Simulation summary

DFT-r2SCAN run on orthorhombic SrCaAl in Cmcm, orthorhombic finished: absorption of a small sphere in water (400 to 700 nm) = 43 μm²/μm³, absorption of a small sphere in water (700 to 1350 nm) = 7.8 μm²/μm³
DFT-r2SCAN run on monoclinic MgAgInSn in Cm, monoclinic finished: absorption of a small sphere in water (400 to 700 nm) = 9.4 μm²/μm³, absorption of a small sphere in water (700 to 1350 nm) = 3.6 μm²/μm³
DFT-r2SCAN run on Mg9InAl2 in P4/mmm finished: absorption of a small sphere in water (400 to 700 nm) = 6.5 μm²/μm³, absorption of a small sphere in water (700 to 1350 nm) = 1.5 μm²/μm³
DFT-r2SCAN run on orthorhombic Ca3AgSn in Cmcm, orthorhombic finished: absorption of a small sphere in water (400 to 700 nm) = 32 μm²/μm³, absorption of a small sphere in water (700 to 1350 nm) = 5.9 μm²/μm³
DFT-r2SCAN run on orthorhombic LaCuSi2 in Cmcm, orthorhombic finished: absorption of a small sphere in water (400 to 700 nm) = 14 μm²/μm³, absorption of a small sphere in water (700 to 1350 nm) = 5.4 μm²/μm³
DFT-r2SCAN run on LaIn2Ge in P4mm finished: absorption of a small sphere in water (400 to 700 nm) = 10 μm²/μm³, absorption of a small sphere in water (700 to 1350 nm) = 4.1 μm²/μm³
r²SCAN+rVV10 run on Y4ZnSe2 in C2/m finished: absorption of a small sphere in water (400 to 700 nm) = 27 μm²/μm³, absorption of a small sphere in water (700 to 1350 nm) = 8.8 μm²/μm³
DFT-r2SCAN run on Y4Ni2AlGe4 in C2/m finished: absorption of a small sphere in water (400 to 700 nm) = 13 μm²/μm³, absorption of a small sphere in water (700 to 1350 nm) = 4.9 μm²/μm³
r²SCAN+rVV10 run on orthorhombic TaNiTe2 in Pmna, orthorhombic finished: absorption of a small sphere in water (400 to 700 nm) = 11 μm²/μm³, absorption of a small sphere in water (700 to 1350 nm) = 4.4 μm²/μm³
DFT-r2SCAN run on hexagonal Zr3Ru3SiP2 in P-62m, hexagonal finished: absorption of a small sphere in water (400 to 700 nm) = 10 μm²/μm³, absorption of a small sphere in water (700 to 1350 nm) = 4.0 μm²/μm³
DFT-r2SCAN run on tetragonal Rh2HfGa in I4/mmm, tetragonal finished: absorption of a small sphere in water (400 to 700 nm) = 13 μm²/μm³, absorption of a small sphere in water (700 to 1350 nm) = 3.8 μm²/μm³
r²SCAN+U run on Pu2BrF4 in R-3m finished: absorption of a small sphere in water (400 to 700 nm) = 1.8 μm²/μm³, absorption of a small sphere in water (700 to 1350 nm) = 0.34 μm²/μm³
DFT-r2SCAN run on Y2GaSi3 in Imm2 finished: absorption of a small sphere in water (400 to 700 nm) = 16 μm²/μm³, absorption of a small sphere in water (700 to 1350 nm) = 5.3 μm²/μm³
r²SCAN+rVV10 run on monoclinic AgAuSb4 in P2/m, monoclinic finished: absorption of a small sphere in water (400 to 700 nm) = 5.7 μm²/μm³, absorption of a small sphere in water (700 to 1350 nm) = 2.1 μm²/μm³
DFT-r2SCAN run on tetragonal La2PdZn3Ge4 in P-4m2, tetragonal finished: absorption of a small sphere in water (400 to 700 nm) = 14 μm²/μm³, absorption of a small sphere in water (700 to 1350 nm) = 4.1 μm²/μm³
DFT-r2SCAN run on tetragonal SrYIn in I4/mmm, tetragonal finished: absorption of a small sphere in water (400 to 700 nm) = 25 μm²/μm³, absorption of a small sphere in water (700 to 1350 nm) = 4.7 μm²/μm³